{"compound": "bare TiN(100) surface relative to an amorphous Si3N4 surface with NH2 and NH densities of 4.3 and 4.3 nm⁻²", "system": "initial uptake of tricarbonyl(2,3-dimethylbutadiene)ruthenium after the inhibitor trimethoxy(propyl)silane (100 Pa; a layer with a one-molecule gap in each cell wherever it stays), precursor partial pressure 10 Pa", "method": "transition-state theory on rev-vdW-DF2//r²SCAN+rVV10 (no better than guessing on published processes)", "remark": "this method missed its lab check on sticking probabilities; first steps on ideal surfaces, not a film's selectivity; one patch of a glass that a learned potential made; the limits are for a further step that takes 1 s or no time; the slab has a lower form; this approach missed its lab check on selectivity", "lower limit of log10 of the uptake rate on TiN(100) over that on Si3N4 (150 °C)": 15.7, "lower limit of log10 of the uptake rate on TiN(100) over that on Si3N4 (250 °C)": 12.1, "lower limit of log10 of the uptake rate on TiN(100) over that on Si3N4 (350 °C)": 9.7, "upper limit of log10 of the uptake rate on TiN(100) over that on Si3N4 (150 °C)": 17.1, "upper limit of log10 of the uptake rate on TiN(100) over that on Si3N4 (250 °C)": 13.4, "upper limit of log10 of the uptake rate on TiN(100) over that on Si3N4 (350 °C)": 10.9}